Computed values

Formula; Space group; Case; Method; Result; measured
Hf₂TiSiC₄; P3m1; at 4 GPa; PBE0; calculated lowest direct bandgap 2.461 eV; -
indium gallium aluminum phosphide InGa₂Al₂P₅; I-4m2; -; HSE06 hybrid DFT; calculated E_gap 2.08 eV; -
hexagonal Mn₃Ge; P6₃/mmc; (0001) biaxial strain, ε = +1.6%; r2SCAN+rVV10; "average DOS within approximately ±0.2 eV of the Fermi level 0.747 states/eV per atom; spin polarization near the Fermi level -38.59 %; largest local magnetic moment (spin contribution) 3.605 Bohr magnetons"; unstrained Mn3Ge (D0_19, P63/mmc): ordered moment 2.4 μB (for Mn, 77 K, composition Mn3.4Ge)
B4N2PAs; P3m1; +1.5% shear strain between [11-20] and [0001]; HSE06 hybrid DFT; min. optical phonon freq. at Γ (imag. as negative) 135.5 cm⁻¹; -